First-principles data

- WNbO4 (Cmmm), (010) surface, 7.0 Å film: r2SCAN surface formation energy 1.22 J/m2
- Ga2NP (Pmn2_1), (100) facet, slab thickness = 5.2 Å: PBE (remark: doubtful: it includes the strain energy of another functional's geometry) surface formation energy 0.70 J/m2
- Al4CoLa (Pmma), (001) facet, slab thickness = 13.8 Å: PET-OMat-S (machine-learned potential) surface formation energy 0.94 J/m2
- PtSeTe (P3m1), (11-20) facet, slab thickness = 9.8 Å: PET-OMat-S (machine-learned potential) surface formation energy 0.77 J/m2
- AlWN2 (P3m1), (11-20) facet, slab thickness = 5.9 Å: SevenNet-0 (machine-learned potential) surface formation energy 1.05 J/m2
- hexagonal molybdenum disilicide, (0001) facet, slab thickness = 8.8 Å: r2SCAN (remark: doubtful: it includes the strain energy of another functional's geometry) surface formation energy 2.13 J/m2
- B20 PtAl (P213), (001) surface, 12.2 Å film: r2SCAN surface formation energy 1.55 J/m2
- Fe2AlSi (Fm-3m), (110) facet, slab thickness = 3.9 Å: PBEsol (remark: doubtful) surface formation energy 2.55 J/m2
- NbTiCN (P4/mmm), (110) facet, slab thickness = 4.3 Å: PBE (remark: doubtful: it includes the strain energy of another functional's geometry) surface formation energy 1.48 J/m2
- SnPb4Se5 (I4/mmm), (100) facet, slab thickness = 6.4 Å: PBE (remark: doubtful: it includes the strain energy of another functional's geometry) surface formation energy 0.49 J/m2
- bismuth disulfide (C2/m), (001) facet, slab thickness = 4.4 Å: SevenNet-0 (machine-learned potential) surface formation energy 0.06 J/m2
- ordered Sn0.5Ge0.5Te (Cm), (010) facet, slab thickness = 12.9 Å: revPBE surface formation energy 0.18 J/m2
- TiNbN2 (P-3m1), (10-10) facet, slab thickness = 5.0 Å: r2SCAN (remark: doubtful: it includes the strain energy of another functional's geometry) surface formation energy 1.93 J/m2
- Al2Ru (I4/mmm), (100) facet, slab thickness = 9.5 Å: TPSS (remark: doubtful: it includes the strain energy of another functional's geometry) surface formation energy 2.72 J/m2
- AlNiCoTi (P4mm), (110) facet, slab thickness = 4.1 Å: r2SCAN (remark: doubtful: it includes the strain energy of another functional's geometry) surface formation energy 1.77 J/m2
- Nb2WMo2 (C2/m), (001) surface, 8.2 Å film: LDA surface formation energy 3.60 J/m2
- BN (F-43m), (110) surface, 7.6 Å film: PBE (remark: doubtful: it includes the strain energy of another functional's geometry) surface formation energy 3.10 J/m2
- RuCuAl (F-43m), (110) surface, 9.9 Å film: PET-OMAD-S (machine-learned potential) surface formation energy 0.18 J/m2
- SnS2 (Pa-3), (110) surface, 6.8 Å film: optB88-vdW surface formation energy 0.11 J/m2
- iridium, (110) facet, slab thickness = 12.2 Å: MEAM (force field) surface formation energy 3.06 J/m2
- MnP-type PdGe (Pnma), (010) surface, 5.3 Å film: r2SCAN surface formation energy 1.16 J/m2
- indium nitride, (11-20) facet, slab thickness = 3.6 Å: SevenNet-l3i5 (machine-learned potential) surface formation energy 1.00 J/m2
- VTaC2 (R-3m), (10-10) facet, slab thickness = 5.3 Å: r2SCAN surface formation energy 3.38 J/m2
- L11 silver antimony telluride, (11-20) facet, slab thickness = 4.4 Å: PBE surface formation energy 0.17 J/m2